When TiW5Cu2 (P-4m2) is calculated with HSE, the electronic density of states near the Fermi level (within about 0.4 eV) is 0.760 states/eV per atom.
When tetragonal La2AuAl7 (No. 99) is calculated with optB88-vdW, the electronic density of states near the Fermi level (within about 0.4 eV) is 0.404 states/eV per atom.
We ran HSE on neutral nitrogen in an interstitial position in hexagonal Y3O (No. 182) (24-site supercell) and found that its electronic density of states near the Fermi level (within about 0.4 eV) is 0.881 states/eV per atom.
When a neutral copper-on-palladium antisite defect (8-fold site) in tetragonal Pd3AgCu2 (No. 123) (24-site supercell) is calculated with rev-vdW-DF2, the electronic density of states near the Fermi level (within about 0.4 eV) is 0.759 states/eV per atom.